Simulation summary

bare wurtzite ZnO(10-10), surface O atom (bonded to 3 Zn, and to Ti of the adsorbate; level with the adsorbate-free surface's top heavy atom; one of 2 alike) beside the adsorbed product of the step Ti(OiPr)4 → Ti(OiPr)3* + OiPr*, coverage 0.75 per nm² by PBEsol ΔSCF on r2SCAN+rVV10 geometries (remark: its lab check passed, but had no case like this; the product may have lower forms) => BE(O 1s) relative to E_vac of the surface prior to adsorption (single-line experimental calibration) 535.67 eV, O 1s binding energy shift relative to the substrate peak 0.05 eV
NbAs (space group I41md), free-standing 0.69 nm thick (100) film, 4 atomic layers, with 2.4 F atoms/nm² adsorbed in an ordered layer on the top face by PBEsol on rescaled r2SCAN geometries (remark: a slightly lower magnetic state may exist) => electronic density of states D(E_F) per atom of the conducting material 0.737 states/(eV atom)
substitutional Pd at a site 4.4 Å below the Ru(10-11) surface by rev-vdW-DF2 => vertical position of Pd above the clean surface's outermost atoms -4.36 angstrom, Pd off-centering distance 0.01 angstrom, distance from the palladium atom to its nearest ruthenium neighbor 2.68 angstrom, Bader net atomic charge Q(Pd) -0.26 e, Δr_max (host atoms) 0.06 angstrom
wurtzite GaN (space group P63mc), Ca on Ga's site next to Cd on Ga's site, net spin 1 μB at charge -1 and 0 μB at charge -2, in a metastable form at charge -2 by DFT (r2SCAN) (remark: the pair isn't bound at some charges; such values missed their lab check) => full width at half maximum of the emission band at 0 K for electron capture at charge -1 0.35 eV, PL FWHM (0 K, hole capture, initial charge -2) 0.30 eV